| crystal | symmetry | system | theory | remark | result |
|---|---|---|---|---|---|
| ScTa2Ga4 | I4/mmm | - | PBEsol | - | incompressibility 138 GPa |
| PbS2O8 | C2/m | - | r2SCAN+rVV10 | doubtful | hole effective mass m$_h$* harmonically averaged over directions 4.474 m0 |
| Sc$_3$Ni$_2$Cu | #164 | (0001) plane strained biaxially by -0.8% | PET-OMAD-S (machine-learned potential) | - | average volume per atom 15.5 Å³/atom |
| Al$_5$SiS$_4$ | #87 | - | HSEsol | - | DOS within ~0.2 eV of E$_F$ 0.210 states/eV per atom |